DFT (r2SCAN) predicts that cubic Y6In2C (Fm-3m, cubic) has a G of 43.9 GPa, an elastic modulus of 106 GPa, a Poisson ratio of 0.21, a density ρ of 5.45 g cm⁻³, an incompressibility K of 60.3 GPa and a universal anisotropy of 0.14.
DFT (r2SCAN) predicts that rhombohedral Y2InC (R-3m, rhombohedral) has a G of 26.3 GPa, an elastic modulus of 70.3 GPa, a Poisson ratio of 0.34, a density ρ of 5.53 g cm⁻³, an incompressibility K of 71.3 GPa and a universal anisotropy of 8.6.
DFT (r2SCAN) predicts that trigonal RhAuSn2 (P-3m1, trigonal) has a G of 38.7 GPa, an elastic modulus of 105 GPa, a Poisson ratio of 0.35, a density ρ of 10.8 g cm⁻³, an incompressibility K of 118 GPa and a universal anisotropy of 1.5.
DFT (r2SCAN) predicts that monoclinic V7P4 (C2/m, monoclinic) has a G of 125 GPa, an elastic modulus of 313 GPa, a Poisson ratio of 0.25, a density ρ of 5.74 g cm⁻³, an incompressibility K of 211 GPa and a universal anisotropy of 0.11.